First-principles data

Formula & Symmetry & Case & Theory & Ir–Ir distance for the most elongated Ir–Ir neighbor pair under 0% shear strain [angstrom] & Ir–Ir distance for the most elongated Ir–Ir neighbor pair under 1.4% shear strain [angstrom] & Ir–Ir distance for the most elongated Ir–Ir neighbor pair under 3.5% shear strain [angstrom] & Ir–Ir distance for the most elongated Ir–Ir neighbor pair under 7% shear strain [angstrom] & Ir–Ir distance for the most elongated Ir–Ir neighbor pair under 10.5% shear strain [angstrom] \\
\hline
Ir & #225 & under a constant hydrostatic pressure of 4 GPa, in shear on (111) along [11-2], other stresses relaxed, stress and strain counted from the hydrostatic state & r²SCAN & 2.708 & 2.726 & 2.753 & 2.802 & 2.856 \\